DFT results

Calculations on RuPdCaGe2 (space group I-4m2) with DFT-r2SCAN yield a ΔHf of -0.67 eV/atom. With DFT-HSE06, we obtain for Ti2Lu2O7 (space group C2/m) (-1.5% uniaxial strain along [001]) a longest center-to-vertex distance in the Lu coordination polyhedron of 2.251 Å and an average transverse strain of 0.509 %. With DFT-PBEsol, we obtain for YMn2Ga2C (space group P4/mmm) (-3% uniaxial strain along [100]) a mean atomic volume of 13.4 Å³/atom. Calculations on Ir2SrB2N (space group I4/mmm) (at 5 GPa) with PET-OMat-S (machine-learned potential) (remark: without LO-TO splitting) yield an ω_max(Γ) of 1183 1/cm. With r2SCAN+D3(BJ), we obtain for V3S2 (space group I4/mmm) (at 1.5 GPa) a DOS near EF (about ±0.2 eV) of 0.653 states/eV per atom. With DFT-HSE06, we obtain for CaCu2Zn2 (space group I4/mmm) a calculated electronic band gap of 0.00 eV. Calculations on NbTaBi2O8 (space group P2) with DFT-PBEsol yield a compression modulus of 130 GPa. With DFT-HSE06, we obtain for chalcopyrite GaCuTe2 (space group I-42d) a calculated electronic band gap of 1.32 eV. Experiment gives it a band gap of 1.23 eV (chalcopyrite). With DFT-HSE06, we obtain for NbHfSi2C4 (space group P3m1) (-0.75% biaxial strain in the (0001) plane) a mean atomic volume of 12.5 Å³/atom. With SevenNet-l3i5 (machine-learned potential), we obtain for Mg4ZnTe5 (space group R3m) a Hill shear modulus of 12.79 GPa, a modulus of elasticity (Hill average) of 33.97 GPa, a c11 of 53.39 GPa, a c12 of 24.28 GPa, a c13 of 20.80 GPa and a c33 of 57.42 GPa. With MGGAC, we obtain for AlIn4As4Sb (space group R3m) a calculated minimum vertical band gap of 1.110 eV. Calculations on SrCsF3 (space group R-3c) with DFT (LDA) (remark: doubtful: it includes the strain energy of another functional's geometry) yield a ΔHf of -3.65 eV/atom. With DFT-PBEsol, we obtain for Ag3PdSc4 (space group P4/mmm) a compression modulus of 99 GPa. Calculations on Hg3Cd3SeTe5 (space group Pmm2) with PET-OMat-S+D3(BJ) (machine-learned potential) yield a ΔHf of -0.23 eV/atom. With DFT-PBEsol, we obtain for Zn3Hg4CdS8 (space group P3m1) a compression modulus of 64 GPa. With DFT (LDA), we obtain for Ta2CN (space group P3m1) a mean atomic volume of 13.0 Å³/atom. With DFT-r2SCAN, we obtain for Rb2InGaS4 (space group P2/m) a ΔHf of -1.03 eV/atom. Calculations on ZnTe (space group P3m1) with DFT-HSE06 yield a calculated electronic band gap of 2.37 eV. Experimentally, ZnTe (zincblende, F-43m) has a band gap of 2.3 eV. With DFT-r2SCAN, we obtain for ordered Hf0.75Ti0.25O2 (space group C2/m) (-2.4% biaxial strain in the (001) plane, other dimensions held) a lowest optical phonon frequency at Γ (imaginary shown as negative) of 70.74 1/cm, a mean electronic dielectric constant ε∞ of 4.946 and a directionally averaged long-wavelength refractive index of 2.224. Calculations on InGa5Sb6 (space group P31m) with PET-OMAD-S (machine-learned potential) yield a lowest optical phonon frequency at Γ (imaginary shown as negative) of 36.55 1/cm, an average lattice thermal conductivity at room temperature of 11.23 W/m-K, a phonon thermal conductivity perpendicular to the c-axis at room temperature of 11.13 W/m-K, a lattice contribution to the c-axis thermal conductivity at room temperature of 11.41 W/m-K and a κl,avg (300 K, no isotope scattering) of 11.32 W/m-K. Calculations on Sn3Ag2Ca (space group P6/mmm) with MACE-MPA-0 (machine-learned potential) yield a ΔHf of -0.15 eV/atom. Calculations on Pd3AgNb8 (space group C2/m) with DFT-r2SCAN yield a calculated electronic band gap of 0.00 eV. Calculations on SnHgLi2SeTe3 (space group Cm) with DFT-HSE06 yield a mean atomic volume of 31.0 Å³/atom. With HSEsol+SOC, we obtain for AlGa5N6 (space group Pmm2) a calculated electronic band gap of 3.27 eV.